formula; space group; case; functional; remark; electron affinity [eV]; experimental value
ordered In0.25Ga0.75P; P3m1, no. 156; (11-20) surface, film thickness 4.0 Å; GGA-PBE; -; 3.8; -
ordered WS0.5Se1.5; P2/m, no. 10; nanosheet, 2 layers thick; HSE06@PBE; -; 3.6; -
Bi2As2Se3Te3; -; sheet; GGA-PBEsol; doubtful; 4.9; -
ordered Sn0.5Ge0.5O2; Cmmm, no. 65; (100) surface, film thickness 9.7 Å; RPBE; -; 6.9; -
scheelite LaNbO4; -; (001) surface, film thickness 14.7 Å; GGA-PBEsol; -; 2.9; -
LaOBiS2; P4/nmm, no. 129; nanosheet, 2 layers thick; r²SCAN; -; 4.5; -
Mg2SnSiN4; I-4, no. 82; (100) surface, film thickness 4.7 Å; GGA-PBEsol; -; 3.6; -
LaCuOSe; P4/nmm, no. 129; (100) surface, film thickness 8.1 Å; rVV10; -; 2.5; -
GeSe; -; sheet; GGA-PBEsol; -; 3.5; -
ilmenite-type LiNbO3; R-3; (0001) surface, 9.2 Å film; LDA; -; 3.0; LiNbO3 (R3c): electron affinity 1.5 eV
Sn2SSe; Pmn21; (100) surface, 6.2 Å film; GGA-PBE; -; 4.3; -
HfZrO4; Pc; (010) surface, 15.7 Å film; PBE0@PBE; -; 2.5; -
HgZnSSe; P3m1, no. 156; (11-20) surface, film thickness 10.1 Å; RPBE; -; 4.2; -
In2NAs; R3m, no. 160; (11-20) surface, film thickness 7.7 Å; LDA; -; 4.6; -
AgHF2; R-3m, no. 166; (10-10) surface, film thickness 5.6 Å; PBE+D4; -; 5.4; -
LiGaS2; P-3m1; (10-10) surface, 18.3 Å film; PBE+D3(BJ); -; 4.8; -
MgInAlO4; R3m, no. 160; (11-20) surface, film thickness 5.0 Å; r²SCAN; -; 3.6; -
AlVO4; I-4m2, no. 119; (100) surface, film thickness 7.4 Å; LDA; -; 7.0; -
SnGeSeTe; R3m, no. 160; (11-20) surface, film thickness 6.3 Å; HSE06@PBE; -; 4.0; -
B3 ZnO; -; (110) surface, film thickness 6.4 Å; r²SCAN; -; 4.4; ZnO (P63mc): electron affinity 4.17 eV (from conduction band minimum versus vacuum)
ordered Mg0.75Zn0.25O; R-3m, no. 166; (11-20) surface, film thickness 7.5 Å; vdW-DF-C09; -; 3.0; -
3R-MoSe2; R3m, no. 160; nanosheet, 2 layers thick; HSE06@PBE; doubtful; 3.5; -
Rb3Bi; P63/mmc, no. 194; (0001) surface, film thickness 5.8 Å; revPBE+D3(BJ); -; 1.8; -
ordered GaSe0.25S0.75; Cm, no. 8; nanosheet, 3 layers thick; PBE+D3(BJ); doubtful; 4.3; -